Computed values

## rutile O₂V [P4₂/mnm, No. 136]
LDA results
DOS near E_F (about ±0.4 eV): 0.617 states/eV per atom
spin polarization near E_F: 48.89 %
largest local magnetic moment (spin contribution): 0.867 μB